The reaction MoOF3* + H2 → MoHOF2* + HF on wurtzite CoO(0001) with 5.7 bridging OH per nm² (a model of cobalt's native oxide), carrying the product of MoOF4 → MoOF3* + F* (in-plane cell area 1.40 nm²) was studied in r2SCAN+rVV10 (remark: the precursor's own reaction is doubtful; the saddle covers only part of the step), where its atoms-in-molecules (AIM) charge of the reacting Co atom at the transition state equals 1.38 e, its atoms-in-molecules (AIM) charge of the reacting Mo atom at the transition state equals 2.48 e and its atoms-in-molecules (AIM) charge of the reacting F atom at the transition state equals -0.78 e.